First-principles data

According to r²SCAN, tetragonal Zn8Co4Y (space group I4/mmm) has an electronic DOS at the Fermi energy of 0.39 per eV per atom.
According to r2SCAN+U+rVV10, orthorhombic FeCo2Cl6 (space group Ibam) has a Néel temperature of 53 K, a magnetic transition temperature (MFA) of 87 K, a Weiss temperature θ_W of -89 K, a spin wave (SW) bandwidth W_SW of 15 meV, a maximum spin-wave velocity of 4.8 km s⁻¹ and a smallest spin wave velocity of 3.5 km s⁻¹.
According to r²SCAN, cubic Sn2CuS4 (space group Fd-3m) has a reflectance at a wavelength of 450 nm of 29 %, a reflectance at a wavelength of 550 nm of 28 %, a reflectance at a wavelength of 633 nm of 28 % and a reflectance at a wavelength of 650 nm of 28 %.
At the r²SCAN level, orthorhombic In2Ag5Ca (space group Immm) shows a real part ε_1 of the complex permittivity for 633 nm light of -17 and an imaginary permittivity ε″ at 633 nm of 9.4.
According to r²SCAN, rhombohedral GaPd4Mn2Sb (space group R-3m) has a real part ε_1 of the complex permittivity for 633 nm light of -2.9 and an imaginary permittivity ε″ at 633 nm of 9.4.
At the r2SCAN+U level, monoclinic AlCuBa2F9 (space group P21) shows a depth of the other spin channel's band edge below the valence band maximum of 0.49 eV and an onset of opposite-spin states above the bottom of the conduction band of 3.55 eV.
At the r²SCAN level, CuAgAl (space group C2/m) shows a worst-axis resistivity scaling figure of merit ρ_0 × λ of 11.2 ×10⁻¹⁶ Ω m².
According to r²SCAN, EuMgCdTl (space group F-43m) has a reflectance at a wavelength of 450 nm of 54 %, a reflectance at a wavelength of 550 nm of 68 %, a reflectance at a wavelength of 633 nm of 73 % and a reflectance at a wavelength of 650 nm of 73 %.
At the r2SCAN+rVV10 level, W2MoS6 (space group P3m1) shows a calculated derivative of the smallest direct gap with respect to ln V of -0.98 eV and a bulk modulus of elasticity of 36.4 GPa.
According to r²SCAN, monoclinic Pt4RhTi (space group C2/m) has an electronic DOS at the Fermi energy of 0.78 per eV per atom.
According to r²SCAN, orthorhombic Zn8Au3Ag (space group Fmmm) has an atomic volume of 16.6 A^3/atom.
According to r2SCAN+rVV10, LiPb2Br4Cl (space group C2/m) has a d_NN(Li–Br) of 2.67 Å, a d_NN(Pb–Br) of 3.00 Å and a d_NN(Pb–Cl) of 3.05 Å.